Simulation summary

Q: What does DFT (r2SCAN) give for CaN2 in I4/mmm?
A: The ρ_calc is 2.92 g/cc, the E_compound − E_competing phases is -71 meV per atom, the cohesive energy is 4.53 eV atom⁻¹ and the D(EF) is 0.09 per eV per atom.

Q: What does r2SCAN+rVV10 give for InSb3O6 in P21, #4?
A: The ρ_calc is 5.61 g/cc and the cohesive energy is 4.30 eV atom⁻¹.

Task: estimate the DFT (r2SCAN) result for CoPtP4 in P21/c, #14.
Answer: ρ_calc 7.26 g/cc, E_compound − E_competing phases 115 meV per atom, cohesive energy 4.53 eV atom⁻¹ and D(EF) 0.40 per eV per atom

Q: What does r2SCAN+U give for RuWO4 in Cmmm, #65?
A: The ρ_calc is 8.75 g/cc, the E_compound − E_competing phases is 113 meV per atom and the D(EF) is 0.14 per eV per atom.

Q: What does DFT (r2SCAN) give for KSe3 in C2/m?
A: The ρ_calc is 3.77 g/cc, the E_compound − E_competing phases is 100 meV per atom, the cohesive energy is 2.61 eV atom⁻¹ and the D(EF) is 0.21 per eV per atom.

Task: estimate the DFT (r2SCAN) result for CaTe2 in Pa-3, #205.
Answer: ρ_calc 4.51 g/cc, E_compound − E_competing phases 71 meV per atom and cohesive energy 3.42 eV atom⁻¹

Q: What does r2SCAN+rVV10 give for Hg2CdZnSeS3 in P1?
A: The ρ_calc is 6.39 g/cc, the E_compound − E_competing phases is 42 meV per atom and the cohesive energy is 2.57 eV atom⁻¹.

Task: estimate the DFT (r2SCAN) result for K3Li2AlGe2S8 in P1, #1.
Answer: ρ_calc 2.19 g/cc, E_compound − E_competing phases 35 meV per atom and cohesive energy 3.70 eV atom⁻¹

Task: estimate the DFT (r2SCAN) result for MgBe3O4 in Pmn21, #31.
Answer: ρ_calc 3.03 g/cc, E_compound − E_competing phases 77 meV per atom and cohesive energy 5.96 eV atom⁻¹

Q: What does DFT (r2SCAN) give for Ca2CdTe3 in P-3m1, #164?
A: The ρ_calc is 5.12 g/cc and the cohesive energy is 3.40 eV atom⁻¹.

Task: estimate the DFT (r2SCAN) result for HfTi3Ir4GeSb3 in P-4m2, #115.
Answer: ρ_calc 11.01 g/cc, E_compound − E_competing phases 41 meV per atom, cohesive energy 5.92 eV atom⁻¹ and D(EF) 0.71 per eV per atom

Task: estimate the DFT (r2SCAN) result for NaCuAl4As2 in R-3m, #166.
Answer: ρ_calc 3.71 g/cc, cohesive energy 3.57 eV atom⁻¹ and D(EF) 0.12 per eV per atom

Q: What does DFT (PBEsol) give for MgZr2H6 in R-3m, #166?
A: The ρ_calc is 4.47 g/cc, the E_compound − E_competing phases is -28 meV per atom and the D(EF) is 0.13 per eV per atom.

Q: What does DFT (r2SCAN) give for Mg4Ni9Ge6 in P6/mmm?
A: The ρ_calc is 6.85 g/cc, the E_compound − E_competing phases is 69 meV per atom, the cohesive energy is 4.06 eV atom⁻¹ and the D(EF) is 0.36 per eV per atom.

Q: What does r2SCAN+rVV10 give for CsLaIn4I8 in P1?
A: The ρ_calc is 5.14 g/cc, the E_compound − E_competing phases is 39 meV per atom and the cohesive energy is 2.97 eV atom⁻¹.

Task: estimate the r2SCAN+rVV10 result for ordered Hg0.25Cd0.5Zn0.25Se in Pmn21, #31.
Answer: ρ_calc 6.22 g/cc, E_compound − E_competing phases 13 meV per atom and cohesive energy 2.61 eV atom⁻¹

Task: estimate the DFT (r2SCAN) result for AgCuSb2Se4 in C2/c, #15.
Answer: ρ_calc 5.92 g/cc, E_compound − E_competing phases 9 meV per atom and cohesive energy 2.98 eV atom⁻¹

Task: estimate the DFT (r2SCAN) result for Sr3LaCo2H12 in Pn-3m.
Answer: ρ_calc 4.39 g/cc, E_compound − E_competing phases 10 meV per atom, cohesive energy 3.17 eV atom⁻¹ and D(EF) 0.19 per eV per atom

Q: What does DFT (PBEsol) give for WC in Fm-3m, #225?
A: The ρ_calc is 15.86 g/cc, the E_compound − E_competing phases is 452 meV per atom and the D(EF) is 0.51 per eV per atom.
Experiment gives WC (P-6m2) a density of 15.63 g/cm³ (given as specific gravity).

Q: What does r2SCAN+rVV10 give for AcBi2 in P-1?
A: The ρ_calc is 10.01 g/cc, the E_compound − E_competing phases is 9 meV per atom, the cohesive energy is 3.83 eV atom⁻¹ and the D(EF) is 0.42 per eV per atom.

Q: What does hybrid DFT (HSE06) give for TbY3O6 in Ia-3, #206?
A: The ρ_calc is 5.80 g/cc and the E_compound − E_competing phases is 3 meV per atom.

Q: What does r2SCAN+U give for Bi2NiMnO6 in P21/c, #14?
A: The ρ_calc is 8.99 g/cc and the E_compound − E_competing phases is 19 meV per atom.

Task: estimate the DFT (r2SCAN) result for InGaTe5 in I-4, #82.
Answer: ρ_calc 5.63 g/cc, E_compound − E_competing phases 5 meV per atom and cohesive energy 2.67 eV atom⁻¹

Task: estimate the DFT (r2SCAN) result for B4As3P in P-43m, #215.
Answer: ρ_calc 4.72 g/cc, E_compound − E_competing phases 32 meV per atom and cohesive energy 4.78 eV atom⁻¹

Task: estimate the DFT (r2SCAN) result for AlRe2O6 in P42/mnm, #136.
Answer: ρ_calc 9.12 g/cc, E_compound − E_competing phases 24 meV per atom, cohesive energy 6.08 eV atom⁻¹ and D(EF) 0.10 per eV per atom

Task: estimate the DFT (r2SCAN) result for LuYFe4 in F-43m, #216.
Answer: ρ_calc 8.36 g/cc, E_compound − E_competing phases 56 meV per atom, cohesive energy 4.52 eV atom⁻¹ and D(EF) 1.14 per eV per atom

Task: estimate the DFT (r2SCAN) result for Ir2TiAl in I4/mmm.
Answer: ρ_calc 13.33 g/cc, E_compound − E_competing phases 73 meV per atom, cohesive energy 6.64 eV atom⁻¹ and D(EF) 0.58 per eV per atom

Task: estimate the r2SCAN+rVV10 result for HgBSe in R-3m, #166.
Answer: ρ_calc 8.05 g/cc, E_compound − E_competing phases 80 meV per atom, cohesive energy 3.36 eV atom⁻¹ and D(EF) 0.08 per eV per atom

Task: estimate the DFT (r2SCAN) result for Li3NiIr5Zn in Amm2, #38.
Answer: ρ_calc 14.06 g/cc, E_compound − E_competing phases 103 meV per atom, cohesive energy 4.79 eV atom⁻¹ and D(EF) 0.82 per eV per atom

Task: estimate the DFT (r2SCAN) result for cubic antiperovskite Ca3SnO.
Answer: ρ_calc 3.79 g/cc, E_compound − E_competing phases -60 meV per atom and cohesive energy 4.27 eV atom⁻¹

Task: estimate the r2SCAN+rVV10 result for Ca2SnGeTe4 in Cmmm.
Answer: ρ_calc 5.31 g/cc, E_compound − E_competing phases 39 meV per atom and cohesive energy 3.76 eV atom⁻¹

Q: What does hybrid DFT (HSE06) give for Cu6HgTi2Se8 in P-4m2, #115?
A: The ρ_calc is 5.62 g/cc and the E_compound − E_competing phases is 28 meV per atom.